3C-SiC (F$\bar{4}$3m, #216), silicon–carbon divacancy (VSi–VC), 3C polytype, charge -1, spin 1/2, about Cs symmetry, nucleus: Si with 4 C at 1.83 to 1.91 Å, 1.83 Å from the atom with the most spin | r2SCAN on HSE06 geometries | local spin population from Voronoi analysis 0.003 electrons
c-Si, Se-vacancy complex (VSi–SeSi), charge 0, spin 1, about C3v symmetry, nucleus: Si with 3 Si at 2.35 to 2.37 Å, with the most spin, mean of 3 alike | DD-PBE0 on HSE06 geometries (remark: the ground state is unsure) | local spin population from Voronoi analysis 0.354 electrons
β-Si$_3$N$_4$, C–C defect pair (CSi–CSi), charge -1, spin 1/2, about C1 symmetry, nucleus: Si with 4 N at 1.72 to 1.76 Å, 2.77 Å from the atom with the most spin | PBEsol on HSE06 geometries (remark: this charge is never the stable one) | local spin population from Voronoi analysis 0.018 electrons
α-quartz SiO2 (P3221), Pt on Si's site, charge 0, spin 1, about C2 symmetry, nucleus: Pt with 4 O at 1.87 to 1.89 Å, part of the defect and with the most spin | DD-PBE0 on HSE06 geometries | local spin population from Voronoi analysis 1.093 electrons
monoclinic HfO$_2$, H–Al defect pair (H$_{\mathrm{i}}$–Al$_{\mathrm{Hf}}$), charge -1, spin 1/2, about C1 symmetry, nucleus: Hf with 7 O at 2.07 to 2.23 Å, 3.26 Å from the atom with the most spin | HSE06 (remark: this charge is never the stable one) | local spin population from Voronoi analysis 0.143 electrons | atomic s spin population ρ$_s$ (PAW sphere) 0.001 electrons | N$_p$↑ − N$_p$↓ in the atom's PAW sphere 0.002 electrons | integrated d spin density inside the atomic PAW sphere 0.119 electrons